Task: estimate the r2SCAN result for an O atom (bonded to 2 In and 2 Zn; 3.22 Å from the defect) at interstitial H (charge +1; as a hydroxyl; nearest metals Zn at 2.4 Å, Zn at 2.4 Å, Zn at 2.5 Å, Ga at 2.6 Å and Zn at 2.6 Å) in amorphous mixed oxide of indium, gallium and zinc in the atomic proportions 1:3:6 (remark: not checked against measurements; a learned potential made the glass; without the cell's charged background, about 0.2 eV higher per unit of positive charge; with the core hole its sign may differ).
Answer: initial-state ΔBE(O 1s) vs. the O mean in the defect-free film 0.16 eV and O 1s BE shift (initial state only, same atom, defective minus pristine) -0.27 eV

Task: estimate the r2SCAN result for an O atom (bonded to 1 In and 2 Ga; 2.97 Å from the defect) at an O vacancy (charge +2; the missing O was bonded to 1 In and 2 Ga; nearest metals Ga at 2.2 Å, In at 2.3 Å, Ga at 2.7 Å, Ga at 2.9 Å and Ga at 3.3 Å) in amorphous indium gallium oxide with an atomic In:Ga ratio of 1:5 (remark: not checked against measurements; a learned potential made the glass; without the cell's charged background, about 0.2 eV higher per unit of positive charge; with the core hole its sign may differ).
Answer: initial-state ΔBE(O 1s) vs. the O mean in the defect-free film -0.09 eV and O 1s BE shift (initial state only, same atom, defective minus pristine) 0.37 eV

Task: estimate the r2SCAN result for an O atom (bonded to 1 Ga and 2 Zn; 3.92 Å from the defect) at an O vacancy (charge +2; the missing O was bonded to 2 Ga and 1 Zn; nearest metals Ga at 2.0 Å, Ga at 2.1 Å, Zn at 2.5 Å, Ga at 3.6 Å and Zn at 3.7 Å) in amorphous gallium zinc oxide with an atomic Ga:Zn ratio of 5:1 (remark: not checked against measurements; a learned potential made the glass; without the cell's charged background, about 0.2 eV higher per unit of positive charge; with the core hole its sign may differ).
Answer: initial-state ΔBE(O 1s) vs. the O mean in the defect-free film -0.36 eV and O 1s BE shift (initial state only, same atom, defective minus pristine) 0.04 eV

Task: estimate the r2SCAN result for an O atom (bonded to 3 Ga; 3.92 Å from the defect) at interstitial H (charge -1; as H on metal; nearest metals Ga at 1.6 Å, Ga at 2.0 Å, Ga at 3.1 Å, Ga at 3.6 Å and Ga at 3.6 Å) in Ga2O3 in the amorphous state (remark: not checked against measurements; a learned potential made the glass; usually not the lowest form at this charge; without the cell's charged background, about 0.2 eV higher per unit of positive charge; with the core hole its sign may differ).
Answer: initial-state ΔBE(O 1s) vs. the O mean in the defect-free film -0.18 eV and O 1s BE shift (initial state only, same atom, defective minus pristine) -0.77 eV

Task: estimate the r2SCAN result for an O atom (bonded to 2 Ga and 1 Zn; 2.81 Å from the defect) at an O vacancy holding two H (charge 0; as two H on metals; the missing O was bonded to 2 Ga and 2 Zn; nearest metals Zn at 1.7 Å, Ga at 2.0 Å, Ga at 2.2 Å, Zn at 2.4 Å and Zn at 3.5 Å) in amorphous gallium zinc oxide with an atomic Ga:Zn ratio of 2:1 (remark: not checked against measurements; a learned potential made the glass; with the core hole its sign may differ).
Answer: initial-state ΔBE(O 1s) vs. the O mean in the defect-free film 0.19 eV and O 1s BE shift (initial state only, same atom, defective minus pristine) -0.30 eV

Q: What does r2SCAN give for an O atom (bonded to 2 In and 1 Zn; to 2 In and 2 Zn without the defect; 3.46 Å from the defect) at interstitial H (charge +1; as a hydroxyl; nearest metals Zn at 2.4 Å, In at 2.6 Å, In at 2.8 Å, In at 2.8 Å and In at 3.4 Å) in amorphous indium zinc oxide with an atomic In:Zn ratio of 2:1 (remark: not checked against measurements; a learned potential made the glass; includes a lasting rearrangement of the glass; without the cell's charged background, about 0.2 eV higher per unit of positive charge; with the core hole its sign may differ)?
A: The initial-state ΔBE(O 1s) vs. the O mean in the defect-free film is -0.03 eV and the O 1s BE shift (initial state only, same atom, defective minus pristine) is -0.40 eV.

Q: What does r2SCAN give for an O atom (bonded to 2 In and 1 Ga; 3.04 Å from the defect) at an O vacancy (charge 0; the missing O was bonded to 3 In and 1 Ga; nearest metals In at 1.7 Å, In at 2.0 Å, In at 2.4 Å, Ga at 2.4 Å and Ga at 3.4 Å) in amorphous indium gallium oxide with an atomic In:Ga ratio of 1:1 (remark: not checked against measurements; a learned potential made the glass; with the core hole its sign may differ)?
A: The initial-state ΔBE(O 1s) vs. the O mean in the defect-free film is -0.65 eV and the O 1s BE shift (initial state only, same atom, defective minus pristine) is 0.14 eV.

Task: estimate the r2SCAN result for an O atom (bonded to 3 Ga; 2.79 Å from the defect) at an O vacancy holding one H (charge +1; as H on metal; the missing O was bonded to 1 In, 1 Ga and 1 Zn; nearest metals Ga at 1.9 Å, In at 2.2 Å, Zn at 2.2 Å, Ga at 3.4 Å and Ga at 3.6 Å) in amorphous mixed oxide of indium, gallium and zinc in the atomic proportions 1:4:1 (remark: not checked against measurements; a learned potential made the glass; without the cell's charged background, about 0.2 eV higher per unit of positive charge; with the core hole its sign may differ).
Answer: initial-state ΔBE(O 1s) vs. the O mean in the defect-free film 0.07 eV and O 1s BE shift (initial state only, same atom, defective minus pristine) -0.24 eV

Q: What does r2SCAN give for an O atom (bonded to 3 In and 1 Zn; 2.77 Å from the defect) at interstitial H (charge -1; as H on metal; nearest metals Zn at 1.9 Å, In at 1.9 Å, In at 2.1 Å, In at 3.1 Å and In at 3.2 Å) in amorphous mixed oxide of indium, gallium and zinc in the atomic proportions 3:1:1 (remark: not checked against measurements; a learned potential made the glass; usually not the lowest form at this charge; includes a lasting rearrangement of the glass; without the cell's charged background, about 0.2 eV higher per unit of positive charge; with the core hole its sign may differ)?
A: The initial-state ΔBE(O 1s) vs. the O mean in the defect-free film is 0.12 eV and the O 1s BE shift (initial state only, same atom, defective minus pristine) is 0.16 eV.

Q: What does r2SCAN give for an O atom (bonded to 4 In; 3.89 Å from the defect) at an O vacancy holding two H (charge 0; as two H on metals; the missing O was bonded to 3 In; nearest metals In at 1.8 Å, In at 2.3 Å, In at 2.4 Å, In at 3.1 Å and In at 3.3 Å) in amorphous In-Zn oxide (In:Zn = 5:1) (remark: not checked against measurements; a learned potential made the glass; with the core hole its sign may differ)?
A: The initial-state ΔBE(O 1s) vs. the O mean in the defect-free film is 0.45 eV and the O 1s BE shift (initial state only, same atom, defective minus pristine) is 0.05 eV.

Task: estimate the r2SCAN result for an O atom (bonded to 1 In and 3 Zn; 3.24 Å from the defect) at interstitial H (charge -1; as a hydroxyl; nearest metals Zn at 2.2 Å, Zn at 2.4 Å, Zn at 2.5 Å, Zn at 2.5 Å and Zn at 2.6 Å) in amorphous indium zinc oxide with an atomic In:Zn ratio of 1:3 (remark: not checked against measurements; a learned potential made the glass; it may ionize in a larger cell; metals trap two of the electrons, and in HSE06 such forms are almost never as stable as charge +1; without the cell's charged background, about 0.2 eV higher per unit of positive charge; with the core hole its sign may differ).
Answer: initial-state ΔBE(O 1s) vs. the O mean in the defect-free film -0.11 eV and O 1s BE shift (initial state only, same atom, defective minus pristine) -0.23 eV

Q: What does r2SCAN give for an O atom (bonded to 2 In and 1 Ga; 2.83 Å from the defect) at an O vacancy (charge 0; the missing O was bonded to 3 Ga; nearest metals Ga at 1.5 Å, Ga at 1.6 Å, Ga at 2.6 Å, In at 3.1 Å and Ga at 3.4 Å) in amorphous indium gallium oxide with an atomic In:Ga ratio of 1:2 (remark: not checked against measurements; a learned potential made the glass; with the core hole its sign may differ)?
A: The initial-state ΔBE(O 1s) vs. the O mean in the defect-free film is -0.58 eV and the O 1s BE shift (initial state only, same atom, defective minus pristine) is 0.00 eV.

Q: What does r2SCAN give for an O atom (bonded to 1 Ga and 3 Zn; 2.95 Å from the defect) at an O vacancy holding one H (charge +1; as H on metal; the missing O was bonded to 2 Ga and 1 Zn; nearest metals Ga at 1.5 Å, Ga at 2.1 Å, Zn at 2.3 Å, Ga at 3.3 Å and Ga at 3.4 Å) in amorphous Ga-Zn oxide (Ga:Zn = 1:1) (remark: not checked against measurements; a learned potential made the glass; without the cell's charged background, about 0.2 eV higher per unit of positive charge; with the core hole its sign may differ)?
A: The initial-state ΔBE(O 1s) vs. the O mean in the defect-free film is 0.67 eV and the O 1s BE shift (initial state only, same atom, defective minus pristine) is 0.09 eV.

Task: estimate the r2SCAN result for an O atom (bonded to 1 In, 2 Ga and 1 Zn; 2.88 Å from the defect) at an O vacancy holding one H (charge -1; as H on metal; the missing O was bonded to 2 In and 1 Zn; nearest metals In at 1.5 Å, In at 1.8 Å, Zn at 2.1 Å, Ga at 3.3 Å and Zn at 3.5 Å) in amorphous InGaZnO4 of low density (5.24 g/cm³) (remark: not checked against measurements; a learned potential made the glass; it may ionize in a larger cell; metals trap two of the electrons, and in HSE06 such forms are almost never as stable as charge +1; without the cell's charged background, about 0.2 eV higher per unit of positive charge; with the core hole its sign may differ).
Answer: initial-state ΔBE(O 1s) vs. the O mean in the defect-free film -0.42 eV and O 1s BE shift (initial state only, same atom, defective minus pristine) -0.21 eV

Q: What does r2SCAN give for an O atom (bonded to 4 In; 2.75 Å from the defect) at interstitial H (charge +1; as a hydroxyl; nearest metals Ga at 2.5 Å, In at 2.6 Å, In at 2.8 Å, In at 3.1 Å and In at 3.3 Å) in amorphous mixed oxide of indium, gallium and zinc in the atomic proportions 3:2:1 (remark: not checked against measurements; a learned potential made the glass; without the cell's charged background, about 0.2 eV higher per unit of positive charge; with the core hole its sign may differ)?
A: The initial-state ΔBE(O 1s) vs. the O mean in the defect-free film is 0.29 eV and the O 1s BE shift (initial state only, same atom, defective minus pristine) is 0.18 eV.

Q: What does r2SCAN give for an O atom (bonded to 1 In and 3 Zn; 2.62 Å from the defect) (the higher in shift of 2 such) at an O vacancy with one H 2.7 Å away (charge -1; as H on metal; the missing O was bonded to 4 Zn; the metals nearest to the vacant site are Zn at 1.6 Å, Zn at 1.7 Å, Zn at 1.7 Å, Zn at 2.8 Å and Zn at 3.1 Å) in amorphous indium zinc oxide with an atomic In:Zn ratio of 1:5 (remark: not checked against measurements; a learned potential made the glass; metals trap two of the electrons, and in HSE06 such forms are almost never as stable as charge +1; without the cell's charged background, about 0.2 eV higher per unit of positive charge; with the core hole its sign may differ)?
A: The initial-state ΔBE(O 1s) vs. the O mean in the defect-free film is -0.10 eV and the O 1s BE shift (initial state only, same atom, defective minus pristine) is -0.49 eV.